- orthorhombic RePaCo2O8 (Cmmm, no. 65): r2SCAN+U energy separation to the next valence band of the same spin 0.03 eV
- CuAuGa2Se4 (I-4): r2SCAN shifted to the HSE06 gap long-wavelength index of refraction 3.06, ε_inf 9.38, optical constant n at 589 nm 3.30, long-wavelength birefringence 0.000, Δn(589 nm) 0.100, direct absorption onset at α = 1 μm⁻¹ 0.92 eV